Al$_8$SbAs$_7$ [F-43m], K$_{\mathrm{i}}$, ordered alloy | r2SCAN with HSE06 band edges + a hydrogenic model with r2SCAN's band mass (remark: a lower state may be missing) | transition level above valence band (+1/0) 1.62 eV | transition level below conduction band (+1/0) 0.03 eV
quartz-type GeO$_2$, Zr$_{\mathrm{Ge}}$ | DFT-HSE06 (remark: less sure for a partly filled d or f shell; the carriers may be the host's own; a charge may not be stable; the host's gap may be too narrow) | transition level above valence band (+2/0) 0.65 eV
wurtzite BeO [P6$_3$mc], (v$_{\mathrm{Be}}$ + v$_{\mathrm{Be}}$) complex, ground-state structure at each charge state q | DD-r2SCAN (remark: the spin is unsure; not checked against measurements) | transition level above valence band (-1/-2) 3.68 eV | pressure coefficient of the transition level's height above the valence band (-1/-2) 10 meV/GPa | pressure coefficient of the transition level's depth below the conduction band (-1/-2) 41 meV/GPa
4H-SiC [P63mc], Si on C's site next to Si on C's site, in its lowest form at each charge | DFT-HSE06 (remark: not checked against measurements) | transition level above valence band (+2/+1) 0.86 eV | pressure coefficient of the transition level's height above the valence band (+2/+1) 14 meV/GPa | pressure coefficient of the transition level's depth below the conduction band (+2/+1) -11 meV/GPa
hafnium zirconium oxide HfZrO$_4$ [Pc], (La$_{\mathrm{Hf}}$ + C$_{\mathrm{O}}$) complex, atomically ordered alloy, global-minimum geometry for each charge state q | DFT-HSE06 (remark: not checked against measurements) | transition level above valence band (+1/-1) 3.22 eV | pressure coefficient of the transition level's height above the valence band (+1/-1) -1 meV/GPa | pressure coefficient of the transition level's depth below the conduction band (+1/-1) 12 meV/GPa
yttrium aluminum nitride YAl$_3$N$_4$ [Cm], Li$_{\mathrm{Al}}$, ordered-alloy cell, site 2a, N coordination number 4, mean interatomic distance to these N atoms 1.95 Å | DFT-HSE06 (remark: the host's gap may be too narrow) | transition level above valence band (0/-2) 1.66 eV | transition level below conduction band (0/-2) 2.07 eV
anatase (TiO$_2$), vanadium replacing Ti, total magnetic moment 1 μB for q = 0 and 2 μB for q = -1 | HISS (remark: this method missed its lab check) | transition level above valence band (0/-1) 3.15 eV | transition level below conduction band (0/-1) 1.32 eV
rutile MgF2 [P42/mnm], interstitial Au | DFT-HSE06 (remark: a lower state may be missing; spin-orbit coupling matters here, and is left out; less sure for a partly filled d or f shell; the host's gap may be too narrow; the guest may have taken a host atom's site; this method missed its lab check) | transition level above valence band (+2/+1) 2.83 eV | transition level below conduction band (+2/+1) 6.63 eV
zincblende ZnS [F-43m], As$_{\mathrm{Zn}}$ | DFT-HSE06 (remark: a charge may not be stable; the host's gap may be too narrow) | transition level above valence band (+3/+2) 0.17 eV | transition level below conduction band (+3/+2) 3.21 eV | transition level above valence band (+2/+1) 0.39 eV | transition level below conduction band (+2/+1) 2.99 eV
alpha-Al$_2$O$_3$ [R-3c], W$_{\mathrm{Al}}$, total magnetic moment 0 μB for q = +3 and 1 μB for q = +2 | DD-r2SCAN (remark: a lower state was found) | transition level above valence band (+3/+2) 3.09 eV | transition level below conduction band (+3/+2) 7.06 eV
trigonal Te [P3$_1$21], Fe$_{\mathrm{i}}$ | DFT-HSE06 (remark: an unsure finite-size correction; a lower state may be missing; spin-orbit coupling matters here, and is left out; less sure for a partly filled d or f shell; a charge may not be stable; this method missed its lab check) | transition level above valence band (+2/+1) 0.28 eV | transition level below conduction band (+2/+1) 0.34 eV
monoclinic HfO$_2$ [P2$_1$/c], (v$_{\mathrm{O}}$ + Sc$_{\mathrm{Hf}}$) complex, 4-fold Hf-coordinated O site, mean distance 2.20 Å, total magnetic moment 0 μB for q = -1 and 1 μB for q = -2 | DFT-HSE06 (remark: the pair isn't bound at some charges) | transition level above valence band (-1/-2) 5.59 eV | transition level below conduction band (-1/-2) 0.13 eV
2H-MoSe$_2$ [P6$_3$/mmc], Bi$_{\mathrm{Mo}}$ | DFT-HSE06 (remark: spin-orbit coupling matters here, and is left out; a charge may not be stable; this method missed its lab check) | transition level above valence band (+1/0) 0.00 eV | transition level below conduction band (+1/0) 1.41 eV
gallium nitride GaN, (N$_{\mathrm{i}}$ + Sc$_{\mathrm{Ga}}$) complex, total magnetic moment 2 μB for q = +1 and 1 μB for q = 0 | DD-r2SCAN | transition level above valence band (+1/0) 1.65 eV | transition level below conduction band (+1/0) 2.04 eV
Si, (Cu$_{\mathrm{i}}$ + Zn$_{\mathrm{Si}}$) complex, total magnetic moment 2 μB for q = +1 and 1 μB for q = 0 | DD-r2SCAN (remark: the spin is unsure) | transition level above valence band (+1/0) 0.05 eV | transition level below conduction band (+1/0) 1.09 eV
β-Si3N4 [P63/m], Ge on Si's site next to interstitial H, net spin 1 μB at charge 0 and 0 μB at charge -1 | DFT-r2SCAN (remark: it has rearranged away from the named sites; one charge is never the lowest (negative U); this method missed its lab check) | transition level above valence band (0/-1) 1.72 eV | transition level below conduction band (0/-1) 3.27 eV
β-Ga2O3 [C2/m], Na on Ga's site, on the Ga site with 6 O neighbours at a mean 2.00 Å, net spin 2 μB at charge +2 and 1 μB at charge +1 | HISS (remark: this method missed its lab check) | transition level above valence band (+2/+1) 1.08 eV | transition level below conduction band (+2/+1) 4.31 eV
diamond (C), (N$_{\mathrm{C}}$ + Be$_{\mathrm{C}}$) complex, ground-state structure at each charge state q | DFT-r2SCAN | transition level above valence band (0/-1) 0.88 eV | pressure coefficient of the transition level's height above the valence band (0/-1) -1 meV/GPa | pressure coefficient of the transition level's depth below the conduction band (0/-1) 6 meV/GPa
zircon (ZrSiO$_4$), B$_{\mathrm{O}}$ | G₀W₀@r2SCAN + r2SCAN relaxation energies (remark: an unsure finite-size correction; the host's gap may be too narrow; not converged with the cell's size; not checked against measurements) | transition level above valence band (+5/+3) 2.90 eV
gallium antimonide GaSb, Cu$_{\mathrm{Ga}}$, ground-state structure at each charge state q | DD-r2SCAN (remark: not checked against measurements) | transition level above valence band (-1/-2) 0.21 eV | pressure coefficient of the transition level's height above the valence band (-1/-2) 6 meV/GPa | pressure coefficient of the transition level's depth below the conduction band (-1/-2) 139 meV/GPa
C-type Dy$_2$O$_3$, Pd$_{\mathrm{i}}$ | r2SCAN with HSE06 band edges (remark: a lower state may be missing; less sure for a partly filled d or f shell; an unsure finite-size correction; the host's gap may be too narrow) | transition level above valence band (+4/+3) 0.80 eV | transition level below conduction band (+4/+3) 4.66 eV | transition level above valence band (+3/+2) 1.22 eV | transition level below conduction band (+3/+2) 4.23 eV
ζ-Nb$_2$O$_5$, Zr$_{\mathrm{Nb}}$ | r2SCAN with HSE06 band edges (remark: less sure for a partly filled d or f shell; the host's gap is unsure; this method missed its lab check) | transition level above valence band (+1/-1) 1.10 eV | transition level below conduction band (+1/-1) 2.96 eV
cadmium telluride CdTe, H$_{\mathrm{i}}$ | DD-RSH-CAM (remark: spin-orbit coupling matters here, and is left out; this method missed its lab check) | transition level above valence band (+1/-1) 1.45 eV | transition level below conduction band (+1/-1) 0.51 eV
MgZn7Se8 [F-43m], Au on Zn's site, an ordered alloy, on the 4b site with 4 Se neighbours at a mean 2.47 Å | DFT-HSE06 (remark: spin-orbit coupling matters here, and is left out; a charge may not be stable; less sure for a partly filled d or f shell; the host's gap may be too narrow) | transition level above valence band (+1/0) 0.14 eV | transition level below conduction band (+1/0) 2.35 eV | transition level above valence band (0/-1) 0.87 eV | transition level below conduction band (0/-1) 1.62 eV
indium gallium zinc oxide InGaZnO$_4$ [P2/m], (W$_{\mathrm{In}}$ + Sn$_{\mathrm{In}}$) complex, ordered cation sublattice, on the In site of 6 O neighbours (2.19 Å mean bond length) and the In site of 6 O neighbours (2.19 Å mean bond length), net spin 1 μB at +3, 2 μB at +2, in a metastable state at +3 | DFT-r2SCAN (remark: the pair isn't bound at some charges; this method missed its lab check) | transition level above valence band (+3/+2) 1.37 eV | transition level below conduction band (+3/+2) 0.42 eV
bixbyite Sc$_2$O$_3$, (Zr$_{\mathrm{Sc}}$ + F$_{\mathrm{O}}$) complex, ground-state structure at each charge state q | DFT-r2SCAN (remark: not checked against measurements) | transition level above valence band (+1/0) 4.00 eV | pressure coefficient of the transition level's height above the valence band (+1/0) 12 meV/GPa | pressure coefficient of the transition level's depth below the conduction band (+1/0) -4 meV/GPa
zirconium oxide ZrO$_2$ [Pca2$_1$], Re$_{\mathrm{Zr}}$ | DD-RSH-CAM (remark: spin-orbit coupling matters here, and is left out; less sure for a partly filled d or f shell) | transition level above valence band (-1/-4) 5.42 eV | transition level below conduction band (-1/-4) 1.06 eV
CaF2 [Fm-3m], interstitial Au | r2SCAN with HSE06 band edges (remark: a lower state may be missing; the guest may have taken a host atom's site; spin-orbit coupling matters here, and is left out; less sure for a partly filled d or f shell; the host's gap may be too narrow) | transition level above valence band (+2/+1) 2.23 eV | transition level below conduction band (+2/+1) 7.21 eV | transition level above valence band (+1/-1) 5.71 eV | transition level below conduction band (+1/-1) 3.73 eV
aluminum nitride AlN, P$_{\mathrm{Al}}$, total magnetic moment 0 μB for q = +2 and 1 μB for q = +1 | DFT-HSE06 (remark: one charge is never the lowest (negative U)) | transition level above valence band (+2/+1) 4.74 eV | transition level below conduction band (+2/+1) 0.85 eV
low quartz (SiO$_2$), (Sn$_{\mathrm{Si}}$ + S$_{\mathrm{O}}$) complex, μ$_{tot}$(q = +2) = 0 μB, μ$_{tot}$(q = +1) = 1 μB, q = +2 in a metastable atomic configuration | DD-r2SCAN (remark: it has rearranged away from the named sites; one charge is never the lowest (negative U)) | transition level above valence band (+2/+1) 1.85 eV | transition level below conduction band (+2/+1) 8.73 eV
Si$_2$CN$_4$ [Aea2], Se$_{\mathrm{N}}$, 8b site, CN = 1 (C), d$_{avg}$ = 1.21 Å | G₀W₀@r2SCAN + r2SCAN relaxation energies (remark: the host's gap may be too narrow; not converged with the cell's size; not checked against measurements) | transition level above valence band (+1/0) 3.14 eV | transition level above valence band (0/-1) 4.32 eV
scandium aluminum nitride ScAl$_7$N$_8$ [Cm], Nb$_{\mathrm{Sc}}$, ordered alloy | G₀W₀@r2SCAN + r2SCAN relaxation energies (remark: less sure for a partly filled d or f shell; the host's gap may be too narrow; not converged with the cell's size; not checked against measurements) | transition level above valence band (+2/+1) 3.29 eV